{"formula": "S substituting for Sc at the Σ5 (210)[001] symmetric tilt grain boundary in L1_2-Al3Sc", "case": "solute coverage of one atom per 1.12 nm²", "xc": "DFT-PBEsol", "remark": "not checked against measurements; the solute relaxes over 1 Å off that site", "segregation energy at the most stable site, relative to a substitutional site in bulk Al3Sc (negative = favorable segregation) [eV]": -1.28}